Si0.5Ge0.5(100)-(2×1), with one Cl on each dimer atom, etch step (*Si)2GeCl2 + H(g) → (*Si)GeHCl2 + *Si• (H• breaking the Ge-Si back bond, from the Ge side; once the site has reacted with 1 Cl2), at a site where one Ge atom starts bonded to Cl at 2.14, Cl at 2.24, Si at 2.37, Si at 2.46 Å, 1.22 nm² cell; rev-vdW-DF2//r²SCAN+rVV10 (remark: not checked against measurements; includes the strain of a crowded layer; one random arrangement of the alloy); energy change from the separated reactants to the product: -1.91 eV; best-site reaction energy, ΔEr, with the separated reactants as the zero of energy: -2.08 eV
NH2/NH-terminated β-Si3N4(0001) (6.0 NH2 nm⁻², 6.0 NH nm⁻²), band of the antisymmetric Si-N stretch of NH bonded to two Si (one mode per cell) at the reacting site after the step N-H* + SiMe3Cl → N-SiMe2Cl* + CH4, cell area 1.5 nm²; HSE06-D3(BJ) (remark: not checked against measurements; the product may have lower forms); infrared intensity I⊥ (per cell, field perpendicular to the surface plane): 130 km/mol
amorphous TiO2 with 4.1 OH per 100 Å² of surface, reaction O-H* + Ru(tmm)(CO)3 → O-Ru(CO)3(tmm·H)* (Ru(tmm)(CO)3 = tricarbonyl(trimethylenemethane)ruthenium) at a full inhibitor layer of aniline (bound by aniline + OH* → C6H6N* + H2O; 2.7 per nm²), less one molecule per cell,, 1.46 nm² supercell; optB88-vdW//r²SCAN+rVV10 (remark: not checked against measurements; an unconfirmed saddle; one patch of a glass that a learned potential made); apparent barrier (transition state vs. separated reactants): 0.15 eV; Ea from the adsorbed state: 1.06 eV; ΔE‡ shift of the TS level by the inhibitor (inhibited − uninhibited, best site on each): 0.05 eV
alpha-quartz O2Si (space group No. 154), cadmium replacing silicon, N↑ − N↓ equivalent to 1 μB at q = +1 and 0 μB at q = 0; DD-r²SCAN (remark: it has rearranged away from the named sites; the same atoms are lower as another defect; such values missed their lab check); full width at half maximum of the emission band at 0 K for electron capture at charge +1: 0.63 eV; free-to-bound emission linewidth at 0 K (hole capture in charge state 0): 0.62 eV
otherwise H-passivated (110) surface of Si, band of the rock of SiH2 bonded to Cl and Ge (one mode per cell) at the reacting site before the step SiH2Cl* → SiH* + HCl(g) (at two bonded surface atoms (Ge-SiH2Cl and Ge-H)), cell area 1.3 nm²; GGA-PBEsol (remark: not checked against measurements; rough, from few k-points); IR intensity per cell summed over both in-plane directions: 0.6 km/mol
wet chemical oxidation of the Si-Si bond of SiH(SiH3)2-SiH3 (Si cluster model) with aqueous Cl2, oxidation in a single elementary step, 1 molar etchant, 3 more waters included explicitly; ωB97M-V/C-PCM//B3LYP-D4 (remark: this method missed its lab check); Gibbs free energy of activation ΔG‡ at 25 °C for the greatest climb from the reactants or any previously reached minimum: 104.4 kJ/mol; log10(k_Eyring/s⁻¹) per bond at 25 °C with 1 mol/L etchant: -5.5
chlorine on the aluminum sublattice at the (113)[1-10] symmetric tilt CSL boundary (Σ = 11) in the L1_2 phase of Al3Sc, 1 solute atom per 1.11 nm²; RPBE (remark: not checked against measurements); ΔW_sep per solute atom (Rice-Wang), solute at the most stable site of either fracture surface, negative for embrittlement: -2.39 eV
gas-phase reaction W(OMe)6 + NH3 → W(NH2)(OMe)5 + MeOH; CCSD(T)//PBE0-D3(BJ) (remark: not checked against measurements; the barrier from the reactants' complex may be much higher); ΔH‡ (298 K), one step, relative to separated reactants: 85.2 kJ/mol
CF3 on an otherwise clean W(110) surface, adsorbed as the whole molecule, 0.88 per square nanometre; r²SCAN+rVV10 (remark: this method missed its lab check; at best metastable, as a reacted form is lower in r2SCAN+rVV10); adsorption energy E_ads (negative = exothermic): -2.61 eV
amorphous SiO2 network averaging 1/6 OH group per Si atom (model stoichiometry Si36O75H6), reaction Si-O + H2O → Si-OH + H-O of one molecule with one Si-O bond, saddle-point geometry for one typical bond, originally r(Si–O) = 1.62 Å, θ(Si–O–Si) = 142°, CN(attacked Si) = 4 O, CN(leaving O) = 2 Si; r²SCAN+rVV10 (remark: the glass is a bond-switching model); q_Bader(attacked Si): 3.24 e; partial charge (Bader) on the leaving O: -1.55 e; Bader charge of the molecule-derived O: -1.38 e; net atomic charge of the transferred H from Bader analysis: 0.64 e
bare GaN(10-10), ordered monolayer of the thiol C18H38S (R-SH → RS* + H*, R = octadecyl, H* on a surface anion), 2.43 molecules per nm², 2 per cell; optB88-vdW on rev-vdW-DF2 geometries (remark: not checked against measurements); average reaction energy per adsorbate (uncoated surface and gas as reference, negative = favourable): -4.75 eV
unsupported 8-cation-layer HfO2 (110) slab cleaved from the monoclinic P21/c phase, ε∥ = +3% (biaxial), no surface passivation; LDA on r²SCAN+rVV10 geometries (remark: not checked against measurements); specific surface energy (mean of both faces, relative to the equally strained crystal): 1.62 J m⁻²; ΔE vs. unstrained bulk m-phase (P21/c): 609.2 meV per cation; ΔE_bulk of the parent crystal at the same strain vs. the strain-free m-phase (P21/c): 102.1 meV per cation; magnitude of the vacuum-level step across the film: 0.00 eV
Mo(110) with half a monolayer of O adsorbed at three-fold hollows in a (2×1) pattern, C atom (bonded to 2 H, N and C) of intact adsorbed BuNH2, adsorbed at an areal density of 0.89/nm²; RPBE ΔSCF on r²SCAN+rVV10 geometries (remark: not checked against measurements); core-level C 1s binding-energy shift (relative to C bonded to 2 H, N and C in gaseous BuNH2, after adding the adsorbate-free surface's work function): -0.40 eV
the gas-phase dissociative ionization e⁻ + RuCpEt → RuCp + C2H5⁺ + 2 e⁻; PBE0-D3(BJ)//ωB97X-D3(BJ) (remark: not checked against measurements); minimum energy thermochemically required for the reaction at 0 K: 11.20 eV
a-HfO2/a-In3GaZn2O8 stack, O atom (bonded to 2 Hf at 2.01 to 2.04 Å and 1 Zn at 2.08 Å; 4.9 Å from the defect's centre; 1.4 Å into the amorphous HfO2 from the interface) at an O vacancy (charge 0; 4.4 Å into the amorphous HfO2 from the interface) in a stack; HSE (remark: one small model of the interface); ground-state intrinsic atomic orbital charge q_IAO of O: -0.89 e
α-AlF3 (11-20), reaction Al* + 3 F* + 2 HCl(g) → Al vacancy + AlFCl2(g) + 2 HF(g) at a top Al atom (originally bonded to 5 F), 1.39 nm² surface cell; ωB97M-V//r²SCAN+rVV10 (remark: r2SCAN+rVV10 missed its lab check on which materials etch); overall reaction energy per atom removed: 4.49 eV